First-principles data

compound  space group  functional  result
Ga7Cs  R-3m  r²SCAN  interband ε2 (0.5 eV) 6.9; interband ε2 (0.75 eV) 8.1; interband ε2 (1 eV) 24; interband ε2 (1.25 eV) 28; interband ε2 (1.5 eV) 40; interband ε2 (2 eV) 32
Hf3ScC4  P2/c  r²SCAN  interband ε2 (3 eV) 8.0; interband ε2 (5 eV) 6.6
Pd2Hf  Cmcm  r²SCAN  interband ε2 (3 eV) 14; interband ε2 (5 eV) 14
Pt5Rh5Nb2  C2/m  r²SCAN  interband ε2 (0.5 eV) 132; interband ε2 (0.75 eV) 83; interband ε2 (1 eV) 66; interband ε2 (1.25 eV) 51; interband ε2 (1.5 eV) 47; interband ε2 (2 eV) 41
LaPdIn4  Cmcm  r²SCAN  interband ε2 (0.5 eV) 88; interband ε2 (0.75 eV) 53; interband ε2 (1 eV) 41; interband ε2 (1.25 eV) 38; interband ε2 (1.5 eV) 36; interband ε2 (2 eV) 21
Cu2Ni2Co  P-3m1  r²SCAN  interband ε2 (3 eV) 12; interband ε2 (5 eV) 4.3
Pd2IrMg6  P-3m1  r²SCAN  interband ε2 (3 eV) 8.1; interband ε2 (5 eV) 4.3
Sr2GaAl2  C2/m  r²SCAN  interband ε2 (3 eV) 11; interband ε2 (5 eV) 5.1
Mg8Sn4Bi  Pm-3m  r²SCAN  interband ε2 (3 eV) 21; interband ε2 (5 eV) 3.4
V2RuIr5  Amm2  r²SCAN  interband ε2 (0.5 eV) 70; interband ε2 (0.75 eV) 48; interband ε2 (1 eV) 35; interband ε2 (1.25 eV) 45; interband ε2 (1.5 eV) 46; interband ε2 (2 eV) 49
Ba2SrMg9  R-3m  r²SCAN  interband ε2 (3 eV) 6.3; interband ε2 (5 eV) 1.6
Al6Cu4Sr  P-6m2  r²SCAN  interband ε2 (0.5 eV) 110; interband ε2 (0.75 eV) 69; interband ε2 (1 eV) 50; interband ε2 (1.25 eV) 33; interband ε2 (1.5 eV) 33; interband ε2 (2 eV) 27
ZnAuGe  F-43m  r²SCAN  interband ε2 (3 eV) 24; interband ε2 (5 eV) 4.3
Sc3Ru2Ga4  C2/m  r²SCAN  interband ε2 (0.5 eV) 26; interband ε2 (0.75 eV) 31; interband ε2 (1 eV) 32; interband ε2 (1.25 eV) 27; interband ε2 (1.5 eV) 32; interband ε2 (2 eV) 23
MgSc3  P4/mmm  r²SCAN  interband ε2 (0.5 eV) 75; interband ε2 (0.75 eV) 42; interband ε2 (1 eV) 29; interband ε2 (1.25 eV) 21; interband ε2 (1.5 eV) 19; interband ε2 (2 eV) 14
PdBiAs2  C2/m  r²SCAN  interband ε2 (0.5 eV) 25; interband ε2 (0.75 eV) 34; interband ε2 (1 eV) 28; interband ε2 (1.25 eV) 31; interband ε2 (1.5 eV) 26; interband ε2 (2 eV) 22
Cu3Si (tricopper silicide)  Cmmm  r²SCAN  interband ε2 (0.5 eV) 34; interband ε2 (0.75 eV) 30; interband ε2 (1 eV) 26; interband ε2 (1.25 eV) 25; interband ε2 (1.5 eV) 22; interband ε2 (2 eV) 19
MgAg3Zn  C2/c  r²SCAN  interband ε2 (3 eV) 7.9; interband ε2 (5 eV) 2.9
InIr2Sr2  Immm  r²SCAN  interband ε2 (0.5 eV) 30; interband ε2 (0.75 eV) 19; interband ε2 (1 eV) 23; interband ε2 (1.25 eV) 18; interband ε2 (1.5 eV) 13; interband ε2 (2 eV) 17
ZnRhCoV  F-43m  r²SCAN  interband ε2 (3 eV) 23; interband ε2 (5 eV) 8.4
CoFeTaSc  F-43m  r²SCAN  interband ε2 (0.5 eV) 62; interband ε2 (0.75 eV) 22; interband ε2 (1 eV) 17; interband ε2 (1.25 eV) 14; interband ε2 (1.5 eV) 17; interband ε2 (2 eV) 26
RhBaBN  P4/nmm  r²SCAN  interband ε2 (0.5 eV) 6.1; interband ε2 (0.75 eV) 12; interband ε2 (1 eV) 8.1; interband ε2 (1.25 eV) 5.3; interband ε2 (1.5 eV) 7.0; interband ε2 (2 eV) 7.3
PdNi3O  Pm-3m  r²SCAN  interband ε2 (0.5 eV) 80; interband ε2 (0.75 eV) 34; interband ε2 (1 eV) 25; interband ε2 (1.25 eV) 18; interband ε2 (1.5 eV) 19; interband ε2 (2 eV) 19
CaMg7Cu5  Imm2  r²SCAN  interband ε2 (0.5 eV) 134; interband ε2 (0.75 eV) 64; interband ε2 (1 eV) 45; interband ε2 (1.25 eV) 22; interband ε2 (1.5 eV) 12; interband ε2 (2 eV) 7.4
TiIn3Y3Se8  R-3m  r²SCAN+rVV10  interband ε2 (0.5 eV) 2.6; interband ε2 (0.75 eV) 3.5; interband ε2 (1 eV) 5.8; interband ε2 (1.25 eV) 7.2; interband ε2 (1.5 eV) 5.0; interband ε2 (2 eV) 3.0
Ga4RuY  P2_1/m  r²SCAN  interband ε2 (3 eV) 18; interband ε2 (5 eV) 8.3
Eu3Ga5  Cmcm  r²SCAN  interband ε2 (0.5 eV) 44; interband ε2 (0.75 eV) 39; interband ε2 (1 eV) 26; interband ε2 (1.25 eV) 23; interband ε2 (1.5 eV) 23; interband ε2 (2 eV) 23
ScLaGe2  Pnma  r²SCAN  interband ε2 (3 eV) 17; interband ε2 (5 eV) 10
InAu2BaGe  P4/nmm  r²SCAN  interband ε2 (0.5 eV) 52; interband ε2 (0.75 eV) 33; interband ε2 (1 eV) 22; interband ε2 (1.25 eV) 16; interband ε2 (1.5 eV) 16; interband ε2 (2 eV) 19
Y8C3O2  C2/m  r²SCAN  interband ε2 (0.5 eV) 22; interband ε2 (0.75 eV) 13; interband ε2 (1 eV) 12; interband ε2 (1.25 eV) 10; interband ε2 (1.5 eV) 7.1; interband ε2 (2 eV) 10
Nb3HfC4  Pm-3m  r²SCAN  interband ε2 (3 eV) 9.9; interband ε2 (5 eV) 12
AgPtSc2  P4/mmm  r²SCAN  interband ε2 (0.5 eV) 45; interband ε2 (0.75 eV) 26; interband ε2 (1 eV) 13; interband ε2 (1.25 eV) 9.4; interband ε2 (1.5 eV) 9.3; interband ε2 (2 eV) 6.2